1. hexagonal RuWHfC in P-6m2, Mo$_\text{W}$, 1-in-8 replacement: r2SCAN lattice constant a 3.055 Å, lattice constant c 13.64 Å, mean distance from the doped site to its 3 nearest neighbours 2.127 Å, change in volume per atom 0.010 %
2. monoclinic ordered In$_{0.125}$Al$_{0.875}$N in Pm: r2SCAN lattice constant a 5.479 Å, lattice constant b 3.153 Å, lattice constant c 10.19 Å
3. Sc3Ru2IrAl3 in P-62m: r2SCAN lattice constant a 6.732 Å, lattice constant c 3.884 Å
4. trigonal Mo$_{2}$WZrS$_{8}$ in P3m1, Bi$_\text{Mo}$ (site 2 of 2), 1-in-8 replacement: r2SCAN+rVV10 lattice constant a 3.317 Å, lattice constant c 24.67 Å, mean distance from the doped site to its 6 nearest neighbours 2.626 Å, change in volume per atom 2.668 %
5. tetragonal PdNi$_{4}$Co in P4/mmm: r2SCAN lattice constant a 2.536 Å, lattice constant c 10.61 Å, density 9.739 g/cm³, mean distance to the nearest neighbour 2.476 Å, mean distance from Ni to its 12 nearest neighbours 2.516 Å
6. rhombohedral Al$_{2}$InB$_{2}$As$_{5}$ in R3m: r2SCAN lattice constant a 3.819 Å, lattice constant c 48.08 Å, density 4.635 g/cm³, mean distance to the nearest neighbour 2.262 Å, shortest distance between two atoms 2.074 Å
7. orthorhombic CdP$_{2}$ in Pna2$_{1}$, Pb$_\text{P}$ (site 2 of 2), 1-in-16 replacement: r2SCAN lattice constant a 10.06 Å, lattice constant b 5.480 Å, lattice constant c 5.287 Å, mean distance from the doped site to its 2 nearest neighbours 2.594 Å, change in volume per atom 3.796 %
8. rhombohedral Al$_{8}$C$_{3}$N$_{4}$ in R-3m, Si$_\text{Al}$ (next to 3 C), 3.12% Si substitution: r2SCAN lattice constant a 3.206 Å, lattice constant c 55.17 Å, mean distance from the doped site to its 3 nearest neighbours 1.831 Å, change in volume per atom -0.795 %
9. trigonal Al$_{2}$LaBaGe$_{2}$ in P-3m1, Hg$_\text{Al}$, 1-in-8 replacement: r2SCAN lattice constant a 4.330 Å, lattice constant c 9.709 Å, mean distance from the doped site to its 3 nearest neighbours 2.588 Å, change in volume per atom 1.099 %
10. monoclinic Eu$_{2}$GeSe$_{4}$ in P2$_{1}$, La$_\text{Eu}$ (site 1 of 2), 1-in-8 replacement: PBEsol lattice constant a 6.775 Å, lattice constant b 7.029 Å, lattice constant c 8.147 Å, mean distance from the doped site to its 7 nearest neighbours 3.040 Å, change in volume per atom 0.565 %
11. Sc4PdGa3 in Pmm2, Hf substituting for Sc (next to 7 Ga), 1 in 16: r2SCAN lattice constant a 3.521 Å, lattice constant b 4.181 Å, lattice constant c 10.45 Å, mean distance from the doped site to its 7 nearest neighbours 2.853 Å, change in volume per atom -0.431 %
12. bixbyite In2O3 in Ia-3: r2SCAN lattice constant a 10.18 Å [observed: a = 10.11 Å (cubic)]
13. trigonal MoSnSe$_{3}$Te in P3m1, Sb$_\text{Te}$, 1-in-4 replacement: r2SCAN+rVV10 lattice constant a 3.617 Å, lattice constant c 12.62 Å, mean distance from the doped site to its 3 nearest neighbours 2.797 Å, change in volume per atom -1.839 %
14. Ru2Ni3Cu2 in R3m, Ag substituting for Cu (next to 6 Cu and 6 Ni), 25% Ag: r2SCAN lattice constant a 2.613 Å, lattice constant c 43.68 Å, mean distance from the doped site to its 12 nearest neighbours 2.667 Å, change in volume per atom 3.267 %
15. monoclinic SnIn$_{3}$Cu$_{8}$ in Cm: PBEsol lattice constant a 8.652 Å, lattice constant b 4.995 Å, lattice constant c 8.589 Å
16. tetragonal GaSiTe$_{4}$ in I-4, Zn$_\text{Ga}$, 1-in-8 replacement: r2SCAN lattice constant a 6.006 Å, lattice constant c 10.74 Å, mean distance from the doped site to its 4 nearest neighbours 2.641 Å, change in volume per atom -0.873 %
17. monoclinic ZrBa$_{2}$Li$_{2}$S$_{5}$ in C2/m, Pt$_\text{Li}$, 1-in-6 replacement: r2SCAN lattice constant a 13.77 Å, lattice constant b 3.995 Å, lattice constant c 9.582 Å, mean distance from the doped site to its 4 nearest neighbours 2.406 Å, change in volume per atom -0.527 %
18. orthorhombic Ga$_{3}$Pt$_{4}$Ba$_{2}$Sb in C222: r2SCAN lattice constant a 6.491 Å, lattice constant b 6.546 Å, lattice constant c 10.24 Å
19. TiNb3S6 in P6322, V substituting for Ti, 1 in 4: PBEsol lattice constant a 5.716 Å, lattice constant c 12.25 Å, mean distance from the doped site to its 6 nearest neighbours 2.380 Å, change in volume per atom -0.603 %
20. epsilon-In$_{2}$S$_{3}$, Se$_\text{In}$, 6.25% Se substitution: PBEsol lattice constant a 6.577 Å, lattice constant c 17.65 Å, mean distance from the doped site to its 6 nearest neighbours 2.583 Å, change in volume per atom 0.361 %
21. Ruddlesden-Popper SnBa$_{2}$O$_{4}$ in I4/mmm, Sc$_\text{Ba}$, 1-in-10 replacement: r2SCAN lattice constant a 4.175 Å, lattice constant c 13.25 Å, mean distance from the doped site to its 9 nearest neighbours 2.656 Å, change in volume per atom 0.307 %
22. hexagonal ZnNi$_{3}$Ta$_{2}$ in P6$_{3}$/mmc, vanadium-for-tantalum substitution, 1-in-12 replacement: r2SCAN lattice constant a 4.833 Å, lattice constant c 7.713 Å, mean distance from the doped site to its 16 nearest neighbours 2.820 Å, change in volume per atom -0.309 %
23. Pt5Al in P4/mmm: r2SCAN lattice constant a 2.795 Å, lattice constant c 11.47 Å
24. orthorhombic perovskite NbKO$_{3}$, Ta$_\text{Nb}$, 1-in-8 replacement: r2SCAN lattice constant a 3.969 Å, lattice constant b 5.705 Å, lattice constant c 5.728 Å, mean distance from the doped site to its 6 nearest neighbours 2.011 Å, change in volume per atom -0.328 %